At the r2SCAN+rVV10 level, Sn_5/CH3–Si(111) (one CH3 on each top-layer Si atom) (lowest-energy isomer identified, without surface reaction) (remark: this method missed its lab check) shows an energy gain per atom on clustering of isolated adatoms (positive if clustering is favourable) of 2.15 eV, an E_(N−1) + E1 − EN (adsorbed clusters and isolated adatom) of 2.80 eV, an average binding energy per atom of the supported cluster, free-atom reference (positive = bound) of 2.57 eV and an energy required to break up into separate 3- and 2-atom clusters on the surface of 3.99 eV.
At the rev-vdW-DF2 level, a 6-atom Nb cluster on α-cristobalite SiO2(101) with 2.4 OSiMe3 and 2.4 OH per nm² (lowest form found, unreacted with the surface) (remark: the same calculation in r2SCAN+rVV10 missed its lab check; an atom lies within the surface; may include a change of the surface itself; rests on an intact structure that is metastable against reacting with the surface; a cluster reacted with the surface in this method; the flat form isn't level) shows an energy gain per atom on clustering of isolated adatoms (positive if clustering is favourable) of 3.71 eV and an E_(N−1) + E1 − EN (adsorbed clusters and isolated adatom) of 4.70 eV.
According to r2SCAN+rVV10, a 4-atom Re cluster on bare β-Si3N4(0001) (lowest form found, unreacted with the surface) (remark: this method missed its lab check; the surface is metastable, as it has a lower form) has an energy gain per atom on clustering of isolated adatoms (positive if clustering is favourable) of 0.58 eV, an E_(N−1) + E1 − EN (adsorbed clusters and isolated adatom) of -0.11 eV, an energy per atom relative to the bulk metal of 1.62 eV and an average binding energy per atom of the supported cluster, free-atom reference (positive = bound) of 6.34 eV.